Simulation summary

At the r2SCAN ΔSCF level, Hf incorporated on the Ga sublattice (HfGa) in zinc-blende GaAs [F-43m] (charge +1, atom: As with 3 Ga at 2.48 Å and 1 Hf at 2.57 Å, 2.6 Å from the defect) (remark: such values missed their lab check; one k-point can split like atoms by about 0.3 eV) shows an As 3d BE shift vs. pristine crystal of 0.12 eV, an initial-state term of ΔEB(As 3d) (defective minus perfect crystal) of 0.05 eV and a core-hole screening component of the arsenic 3d XPS chemical shift vs. the defect-free crystal of 0.07 eV.
According to HSE06 ΔSCF on r2SCAN geometries, As incorporated on the Ge sublattice complexed with a vacancy on the Ge sublattice (AsGe–VGe) in tetragonal GeO2 (charge -3, atom: As with 6 O at 1.71 to 1.95 Å, part of the defect) (remark: such values missed their lab check) has an As 3d BE shift referenced to the arsenic-on-germanium defect with charge +1 of -1.79 eV.
According to PBEsol ΔSCF on r2SCAN geometries, As incorporated on the Si sublattice complexed with interstitial F (As_Si–F_i) in quartz (SiO2) [P3_221] (charge 0, atom: As with 4 O at 1.71 to 1.76 Å and 1 F at 1.77 Å, part of the defect) (remark: such values missed their lab check) has an As 3d BE shift referenced to the arsenic-on-silicon defect with charge +1 of -1.63 eV.
According to HSE06 ΔSCF on r2SCAN geometries, a vacancy on the B sublattice (VB) in cubic BAs (charge -3, atom: As with 3 B at 2.07 to 2.08 Å, 2.0 Å from the defect) (remark: such values missed their lab check) has an As 3d BE shift vs. pristine crystal of -2.60 eV.
At the HSE06 ΔSCF level, an As atom (bonded to 2 Al at 2.47 to 2.51 Å, 1 In at 2.66 Å and 1 Ga at 2.70 Å; 0.6 Å into the In0.5Ga0.5As from the interface) in a stack of Al2O3 on As-terminated In0.5Ga0.5As(001) (remark: atoms' shifts narrowly missed their lab check; one small model of the interface; the alloy is an ordered stand-in) shows an As 3d CLS vs. mean BE inside In0.5Ga0.5As of 0.57 eV.
At the PBEsol ΔSCF on r2SCAN geometries level, As at a substitutional site complexed with As at a substitutional site (AsGe–AsGe) in diamond-cubic Ge [Fd-3m] (at the measured lattice, charge 0, atom: As with 3 Ge at 2.47 Å, part of the defect) (remark: such values missed their lab check; one k-point can split like atoms by about 0.3 eV; less sure, as charge may have moved towards the hole) shows an As 3d BE shift referenced to the arsenic-on-germanium defect with charge +1 of -0.88 eV.
According to PBEsol ΔSCF on r2SCAN geometries, As incorporated on the O sublattice (AsO) in monoclinic Ga2O3 (charge +1, on the O site with 3 Ga at 1.84 to 1.94 Å, atom: As with 1 O at 1.94 Å and 3 Ga at 2.28 to 2.29 Å, part of the defect) (remark: such values missed their lab check) has an As 3d BE shift referenced to the arsenic-on-gallium defect with charge +2 of -3.35 eV.
According to PBEsol ΔSCF on r2SCAN geometries, As at a substitutional site complexed with interstitial Si (As_Si–Si_i) in c-Si (charge +1, atom: As with 5 Si at 2.36 to 3.00 Å, part of the defect) (remark: such values missed their lab check; one k-point can split like atoms by about 0.3 eV; less sure, as charge may have moved towards the hole) has an As 3d BE shift referenced to the arsenic-on-silicon defect with charge +1 of -0.55 eV.
At the r2SCAN ΔSCF on HSE06 geometries level, an As atom (bonded to 4 Ga at 2.45 to 2.46 Å; 7.0 Å into the GaAs from the interface) in a stack of HfO2 on (110)-oriented GaAs (remark: atoms' shifts narrowly missed their lab check; one small model of the interface) shows an As 3d CLS vs. mean BE inside GaAs of 0.02 eV.
According to HSE06 ΔSCF on r2SCAN geometries, As incorporated on the Si sublattice complexed with a vacancy on the C sublattice (AsSi–VC) in 4H-SiC [P6_3mc] (4H polytype, charge -1, on the C site with 4 Si at 1.89 Å and the Si site with 4 C at 1.89 to 1.90 Å, atom: As with 3 C at 1.99 to 2.00 Å, part of the defect) (remark: such values missed their lab check) has an As 3d BE shift referenced to the arsenic-on-silicon defect with charge +1 of -2.18 eV.
At the PBEsol ΔSCF on r2SCAN geometries level, Si incorporated on the Al sublattice (SiAl) in zinc-blende AlAs (charge +1, atom: As with 1 Si at 2.40 Å and 3 Al at 2.50 Å, 2.4 Å from the defect) (remark: such values missed their lab check) shows an As 3d BE shift vs. pristine crystal of 0.69 eV.
According to HSE06 ΔSCF on r2SCAN geometries, interstitial H complexed with interstitial H (H_i–H_i) in CuAu-I ordered In0.5Ga0.5As [P-4m2] (In and Ga in alternate (001) planes (the real alloy is mostly random), charge 0, atom: As with 2 Ga at 2.46 to 2.51 Å and 2 In at 2.65 Å, 2.6 Å from the defect) (remark: such values missed their lab check; one k-point can split like atoms by about 0.3 eV) has an As 3d BE shift vs. pristine crystal of -0.03 eV.